{"compound": "amorphous InGaZnO₄ with a low mass density of 4.75 g cm⁻³", "system": "O atom (bonded to 1 Ga and 2 Zn at 1.77 to 1.96 Å), sample 7, generated by quenching, no defect introduced", "method": "LAK on r2SCAN geometries", "remark": "such values missed their lab check; a learned potential made the glass", "¹⁷O quadrupolar coupling constant C_Q [MHz]": -4.09}